hydroxylated α-Al2O3(0001) (15.3 bridging OH/nm²), band of the bend of OH bonded to two Al (the 3rd highest in wavenumber of 3 such; one mode per cell) at the reacting site before the step O-H* + SiMe3(NMe2) → O-SiMe3* + HNMe2, cell area 1.4 nm² by PBEsol (remark: not checked against measurements; less sure, as it couples to atoms that were held) => IIR per cell (E ⊥ surface) 7.6 km/mol
silicon (100)-(2×1) surface with one OH group and one hydrogen atom per dimer and the groups lined up on one side of the row, band of the rock of CH3 bonded to C (mixed with the skeletal bend at N bonded to two C and Hf; skeletal bend at Hf bonded to three N and O; the 3rd highest in wavenumber of 3 such; one mode per cell) at the reacting site after the step O-H* + Hf(NEtMe)4 → O-Hf(NEtMe)3* + HNEtMe, cell area 1.2 nm² by PBEsol (remark: not checked against measurements; the product may have lower forms) => IIR per cell (E ⊥ surface) 0.8 km/mol
hydroxylated α-cristobalite SiO2(101) (single silanols, 4.9 OH/nm²), band of the skeletal bend at N bonded to two C and Hf (mixed with the Hf-N stretch of N bonded to two C and Hf; rock of CH3 bonded to N; one mode per cell) at the reacting site before the step O-Hf(C5H5)(NMe2)2* → O-HfH(C5H5)(NMe2)* + MeN=CH2 (earlier: HfCp(NMe2)3 binds at O-H and loses NMe2 as HNMe2), cell area 1.6 nm² by PBEsol (remark: not checked against measurements) => IIR per cell (E ⊥ surface) 0.4 km/mol
otherwise H-covered 3C-SiC(001)-2×1, band of the bend of SiH bonded to two C and Si (the higher in wavenumber of 2 such; one mode per cell) at the reacting site after the step C2H2(g) → C2H2* (at the two atoms of one dimer (bare Si and bare Si)), cell area 1.5 nm² by rev-vdW-DF2 (remark: not checked against measurements; the product may have lower forms; less sure, as it couples to atoms that were held) => IIR per cell (E ⊥ surface) 0.0 km/mol
clean GaN(10-10), band of the bend of OH bonded to Ga (one mode per cell) at the reacting site after the step H2O(g) → OH* + H* (at two bonded surface atoms (bare Ga and bare N)), cell area 1.3 nm² by PBEsol (remark: not checked against measurements; the product may have lower forms; rough, from few k-points) => in-plane IR intensity per cell (x + y) 150 km/mol
β-Si3N4(0001) with surface densities of 6.0 nm⁻² for NH2 and 6.0 nm⁻² for NH, band of the C-H stretch of CH3 bonded to N (the highest in wavenumber of 3 such; one mode per cell) at the reacting site after the step N-H* + HfCp(NMe2)3 → N-Hf(C5H5)(NMe2)2* + HNMe2, cell area 1.5 nm² by PBEsol (remark: not checked against measurements; the product may have lower forms; rough, from few k-points) => in-plane IR intensity per cell (x + y) 0.9 km/mol
AlN(10-10), with one NH2 on each top Al and one H on each top N, band of the antisymmetric N-H stretch of weakly hydrogen-bonded NH2 bonded to Al and Mo (one mode per cell) at the reacting site after the step N-H* + MoO2Cl2 → N-MoO2Cl* + HCl, 0.9 nm² cell by PBEsol (remark: not checked against measurements; the product may have lower forms) => IIR per cell (E ⊥ surface) 1.4 km/mol
Al(111) (clean), band of the symmetric Hf-Cl stretch of Cl bonded to Hf (one mode per cell) at the reacting site after the step HfCl4 → HfCl3* + Cl*, cell area 1.1 nm² by rev-vdW-DF2 (remark: not checked against measurements; the product may have lower forms) => IIR per cell (E ⊥ surface) 13 km/mol
Ge(111) covered with adsorbed H, band of the scissor of AsH2 bonded to Ge (one mode per cell) at the reacting site after the step AsH3(g) + H* → AsH2* + H2(g) (at a surface Ge atom), cell area 1.2 nm² by PBEsol (remark: not checked against measurements; the product may have lower forms) => IIR per cell (E ⊥ surface) 0.7 km/mol
hydroxylated (001) surface of monoclinic HfO2 with 7.6 bridging OH groups per nm², band of the O-H stretch of hydrogen-bonded OH bonded to two Hf (the lower in wavenumber of 2 such; one mode per cell) at the reacting site after the step O-H* + HfCl4 → O-HfCl3* + HCl, cell area 1.1 nm² by PBEsol (remark: not checked against measurements; the product may have lower forms; rough, from few k-points) => in-plane IR intensity per cell (x + y) 3300 km/mol